Simulation summary

N_i at the CoSi2(111)/3C-SiC(111) CSL interface (both surfaces Si-terminated), one solute atom per 1.10 nm², matched at 9:13 surface cells, rotated by 13.9°, SiC strained by 1.5% and 1.5% | DFT-r2SCAN (remark: not checked against measurements; an idealized interface, with no sites tried inside the SiC) | segregation energy from its most stable form, which pushes one Co off its site into an interstice, in bulk CoSi2 (negative if bound) (most stable site) -1.97 eV
interstitial F at the coincidence interface of Si-terminated CoSi2(111) with two sheets of graphene, one solute atom per 1.10 nm², matched at 3:7 surface cells, rotated by 10.9°, graphene strained by 0.1% and 0.1% | r2SCAN+rVV10 (remark: not checked against measurements; an idealized interface, with no sites tried inside the graphene) | segregation energy from its most stable form, which pushes one Co off its site into an interstice, in bulk CoSi2 (negative if bound) (most stable site) -2.67 eV